DFT results

Crystal & Symmetry & System & Functional & Result \\
\hline
SnRhTe & P21/c & - & r2SCAN+rVV10 with the gap of HSE06, with independent particles & film's extinction coefficient k at 248 nm 2.76; film's refractive index n at 248 nm 2.17 \\
GaCrO3 & C2/m & - & HSE06 & calculated least direct gap 4.55 eV \\
Ta3AgO8 & Ibam & - & r²SCAN & lattice thermal conductivity along a at 300 K by the Boltzmann equation in r2SCAN 3.82 W/(m K); lattice thermal conductivity along b at 300 K by the Boltzmann equation in r2SCAN 2.73 W/(m K); lattice thermal conductivity along c at 300 K by the Boltzmann equation in r2SCAN 2.84 W/(m K); free path beyond which half of the heat is carried at 300 K by the Boltzmann equation in r2SCAN 3.7 nm; mean lattice thermal conductivity with one isotope of each element at 300 K by the Boltzmann equation in r2SCAN 3.13 W/(m K); share of the heat-carrying phonons' scattering that is by four-phonon collisions at 300 K by the Boltzmann equation in r2SCAN 10.7 % \\
CaGaO4B & Ccc2 & - & r²SCAN & electronic permittivity by r2SCAN 2.71 \\
MoZn3N4 & Pmn21 & - & r²SCAN & static dielectric constant 14 \\
ordered Cu3Ta0.5Nb0.5S4(100) slab & P-4m2 & - & r²SCAN & surface energy 0.7 J/m2 \\
Al6Sr2O11 & Pnnm & - & PBE0 & net magnetic moment 0.0 μB/atom \\
schafarzikite-type zinc antimonite & - & - & the Bethe-Salpeter equation (on r2SCAN's bands) & binding energy of the lowest singlet exciton by the Bethe-Salpeter equation 0.488 eV; height of the lowest singlet exciton above the lowest triplet 242.6 meV; best-polarised oscillator strength of the first bright exciton 3.1 per nm³; total oscillator strength of the first bright exciton 1.05 per nm³; separation of the lowest singlet from the first that isn't dark 209 meV; height of the first bright exciton above the lowest singlet 282 meV \\
CsTiVF6 & Imma & - & r2SCAN+U & net magnetic moment 0.4 μB/atom \\
IrNiScSi3(112) slab & I4/mmm & no spin & r²SCAN & surface energy 1.9 J/m2 \\
chalcopyrite LiInSe2 & I-42d & temperature: 300, mass of: Li, mass: 63.5 & Boltzmann equation in r2SCAN, with Li's mass set to 63.5 & mean lattice thermal conductivity at 300 K by the Boltzmann equation in r2SCAN, with one element's mass changed 4.83 W/(m K); lattice thermal conductivity in its best direction at 300 K by the Boltzmann equation in r2SCAN, with one element's mass changed 5.83 W/(m K); lattice thermal conductivity in its worst direction at 300 K by the Boltzmann equation in r2SCAN, with one element's mass changed 4.33 W/(m K); ratio of the best direction's lattice thermal conductivity to the worst's at 300 K by the Boltzmann equation in r2SCAN, with one element's mass changed 1.35; mean lattice thermal conductivity with one isotope of each element at 300 K by the Boltzmann equation in r2SCAN, with one element's mass changed 4.93 W/(m K); mean width of the phonons, as a share of their frequency, at 300 K by the Boltzmann equation in r2SCAN, with one element's mass changed 1.30 % \\
InGa2Te3 & C2/m & temperature: 900, bands: hse06, doping: 19 & Boltzmann transport at a constant relaxation time (r2SCAN's bands fitted to HSE06's, with spin-orbit coupling) & Seebeck coefficient with 10¹⁹ holes per cm³ at 900 K from the bands alone 442 μV/K; conductivity mass with 10¹⁹ holes per cm³ at 900 K 0.82 mₑ; complexity factor with 10¹⁹ holes per cm³ at 900 K 1.4; peak power factor with holes at 900 K for 10 fs 24.2 μW/(cm K²); peak power factor with holes at 900 K for 10 fs along the best axis 35.4 μW/(cm K²); ratio of the best axis's peak power factor with holes at 900 K to the worst axis's at that doping 3.6 \\
samarium metaphosphate & C2221 & - & r2SCAN+rVV10 & volume 13 Å³/atom \\
kesterite copper zinc germanium sulfide & - & - & r2SCAN+rVV10 & lattice thermal conductivity in its best direction at 300 K by the Boltzmann equation in r2SCAN 9.24 W/(m K) \\
FeCa2O3Cl & P4/nmm & - & a symmetry test for piezoelectricity & largest coupling of a longitudinal thickness vibration 0.0 %; largest longitudinal piezoelectric strain coefficient 0.0 pC/N; size of the longitudinal piezoelectric coefficient d along c 0.0 pC/N; largest longitudinal piezoelectric stress coefficient 0.00 C/m²; largest transverse coefficient e31,f of a clamped film 0.00 C/m²; largest longitudinal piezoelectric voltage coefficient 0.0 mV m/N \\
ordered Hg0.5Zn0.5S & P-4m2 & - & Boltzmann equation in r2SCAN+rVV10 & share of the lattice thermal conductivity that is tunnelling between modes at 300 K by the Boltzmann equation in r2SCAN 4.83 %; ratio of the best direction's lattice thermal conductivity to the worst's at 300 K by the Boltzmann equation in r2SCAN 2.42; lattice thermal conductivity in its worst direction at 300 K by the Boltzmann equation in r2SCAN 1.14 W/(m K); mean width of the phonons, as a share of their frequency, at 300 K by the Boltzmann equation in r2SCAN 3.55 %; mean lattice thermal conductivity in r2SCAN with dispersion forces at 300 K 2.22 W/(m K) \\